Simulation summary

compound	case	method	remark	onset of the O K-edge absorption (where the cross-section reaches 0.25 Mb) [eV]	centroid of the O K-edge absorption (over 528 to 548 eV) [eV]	peak energy of the O K-edge absorption (1st of 2 peaks) [eV]	peak energy of the O K-edge absorption (2nd of 2 peaks) [eV]
a-GaZnO (Ga:Zn = 2:1)	O atom (neighbours Ga at 1.84 Å (which has 4 O), Ga at 1.86 Å (4 O), Zn at 1.96 Å (4 O)), defect-free, melt-quenched sample 5, broadened by 1 eV, energy scale aligned to the experimental peak of ZnO	r2SCAN with half a core hole	such values missed their lab check; a learned potential made the glass	532.94	539.23	537.8	547.3